DFT results

AuCu3-type YIn3, (111)-oriented surface / PBE / work function: 3.91 eV
Zr2ReNi (space group Fm-3m), (311) surface / r2SCAN+rVV10 / work function: 3.46 eV
LaRhGe (space group Pmmn, No. 59), (001)-oriented surface / r2SCAN+rVV10 / work function: 2.37 eV
Er2Pt (space group Fm-3m, No. 225), (311)-oriented surface / r2SCAN / work function: 3.01 eV
LaScGe (space group I4/mmm, No. 139), (001)-oriented surface / r2SCAN / work function: 2.28 eV
SrTaN2 (space group R-3m, No. 166), (10-14)-oriented surface / PBE / work function: 1.72 eV
Re5Si3 (space group I4/mcm, No. 140), (100)-oriented surface / r2SCAN / work function: 4.55 eV
LiPt2Al (space group Fm-3m, No. 225), (110)-oriented surface / PBE / work function: 4.49 eV
LaCuSi (space group P63/mmc, No. 194), (10-12)-oriented surface / r2SCAN / work function: 3.34 eV
CsIr2B2 (space group I4/mmm, No. 139), (001)-oriented surface / r2SCAN / work function: 1.37 eV
PdCd (space group P4/mmm, No. 123), (110)-oriented surface / r2SCAN / work function: 4.19 eV
Au3P2 (space group R-3m, No. 166), (11-20)-oriented surface / r2SCAN / work function: 5.25 eV